Compound & Space group & Case & Functional & Result & experimental value \\
\hline
chalcopyrite AlCuTe2 & - & Ge incorporated on the Te sublattice, 6.25% Ge doping & r2SCAN & lattice constant a 6.007 Å; lattice constant c 12.00 Å; mean distance from the doped site to its 4 nearest neighbours 2.443 Å; change in volume per atom -1.201 % & - \\
Sb2Se2Te & R3m & Hg incorporated on the Sb sublattice (next to 3 Se and 3 Te), sublattice concentration 1/14 & rVV10 & lattice constant a 4.204 Å; mean distance from the doped site to its 6 nearest neighbours 3.101 Å; change in volume per atom -0.540 % & - \\
AgCo3Cu3 & P63mc & - & PBEsol & lattice constant a 2.550 Å; lattice constant c 29.34 Å & - \\
AsFrSe3 & P21 & - & r2SCAN & lattice constant a 5.048 Å; lattice constant b 8.186 Å; lattice constant c 8.887 Å; density 4.911 g/cm³; mean distance to the nearest neighbour 2.586 Å; β of the conventional cell 99.92 ° & - \\
Bi2La3Se & P-3m1 & - & PBEsol & lattice constant a 4.521 Å; lattice constant c 11.01 Å; density 7.786 g/cm³; mean distance to the nearest neighbour 3.166 Å; shortest distance between two atoms 3.088 Å & - \\
Cs2UO2Cl4 & C2/m & N substituting for O, 12.5% N & PBEsol & lattice constant a 11.87 Å; lattice constant b 7.591 Å; lattice constant c 5.820 Å; mean distance from the doped site to its nearest neighbour 1.792 Å; change in volume per atom -0.126 % & - \\
In2Ga8P5Sb5 & Cm & - & r2SCAN & lattice constant a 34.11 Å; lattice constant b 4.162 Å; lattice constant c 7.215 Å & - \\
monoclinic AlNbO4 & - & Re incorporated on the Nb sublattice, sublattice concentration 1/6 & HSE06 & lattice constant a 12.04 Å; lattice constant b 3.779 Å; lattice constant c 6.433 Å; mean distance from the doped site to its 6 nearest neighbours 1.967 Å; change in volume per atom -0.260 % & - \\
ordered Mg0.25Zn0.75S & P3m1 & Bi incorporated on the S sublattice (site 8 of 8), 12.5% Bi doping & r2SCAN & lattice constant a 3.878 Å; lattice constant c 26.29 Å; mean distance from the doped site to its 4 nearest neighbours 2.695 Å; change in volume per atom 5.384 % & - \\
In2Al4N5As & P3m1 & - & PBEsol & lattice constant a 3.351 Å; lattice constant c 17.02 Å & - \\
Si3Y5 & P63/mcm & - & PBEsol & lattice constant a 8.374 Å; lattice constant c 6.288 Å & a = 8.403, c = 6.303 Å (Mn5Si3 type) \\
wurtzite ZnTe & P63mc & Sn substituting for Zn, 1 in 18 & HSE06 & lattice constant a 4.372 Å; lattice constant c 7.210 Å; mean distance from the doped site to its 4 nearest neighbours 3.022 Å; change in volume per atom 2.761 % & - \\